Simulation summary

Within PBEsol ΔSCF on r2SCAN geometries, germanium replacing zirconium next to the oxygen vacancy in monoclinic zirconium(IV) oxide (charge 0, on the O site with 3 Zr at 2.05 to 2.16 Å, atom: Zr with 6 O at 2.02 to 2.17 Å, 2.2 Å from the defect) (remark: such values missed their lab check, which had only other elements) is found to have a change in zirconium 3d binding energy from its perfect-crystal value of 0.21 eV.